Simulation summary

Within PBEsol, the (100) face of TiW (Fd-3m) is found to have a surface energy of 2.74 J/m².
Within r2SCAN+U, K5CuO2(O2) (Cc) is found to have a density of 2.50 g/cm³.
Within rev-vdW-DF2, NaCl-type tin(II) sulfide is found to have a net magnetic moment of 0.00 μB per atom.
gallium tantalate (Pnc2) was studied in r2SCAN, where its net magnetic moment equals 0.00 μB per atom.
LiCuO2 (P6_3/m) (temperature: 300) was studied in HSE06, where its lattice thermal conductivity in its best direction at 300 K by the Boltzmann equation in HSE06 equals 71.87 W/(m K), its mean lattice thermal conductivity with one isotope of each element at 300 K by the Boltzmann equation in HSE06 equals 26.00 W/(m K), its share of the heat-carrying phonons' scattering that is by four-phonon collisions at 300 K by the Boltzmann equation in HSE06 equals 11.4 %, its free path beyond which half of the heat is carried at 300 K by the Boltzmann equation in HSE06 equals 54.0 nm, its lattice thermal conductivity along a at 300 K by the Boltzmann equation in HSE06 equals 2.49 W/(m K) and its lattice thermal conductivity along b at 300 K by the Boltzmann equation in HSE06 equals 2.49 W/(m K).
Within r2SCAN, Pd2WO4 (C2/c) is found to have a formation energy of -1.42 eV per atom.
MgAl10O16 (R3m) was studied in r2SCAN, where its lattice thermal conductivity in its best direction at 300 K by the Boltzmann equation in r2SCAN equals 26.04 W/(m K) and its rise in the lattice thermal conductivity in r2SCAN at 300 K with one isotope of each element equals 0.3 %.
LaYTi2O5S2 (I4mm) (gap: HSE06, wavelength: 589, thickness: 500) was studied in r2SCAN with independent particles and HSE06's gap, where absorption reaches 1 per μm (remark: 0.86 eV above the gap), where its photon energy at which absorption reaches 1 per μm equals 2.79 eV.
CaGa2N2 (Pnnm) was studied in r2SCAN, where its formation energy equals -0.67 eV per atom.
Li5MgN4 (P4/m) was studied in r2SCAN, where its net magnetic moment equals 0.00 μB per atom.
KBeAlAsP (Imm2) was studied in r2SCAN+rVV10, where its bulk modulus equals 43 GPa.
Ca3Si8P14 (P2_1/c) was studied in HSE06, where its calculated least direct gap equals 1.94 eV, its density equals 2.52 g/cm³ and its energy above competing phases equals -5 meV/atom.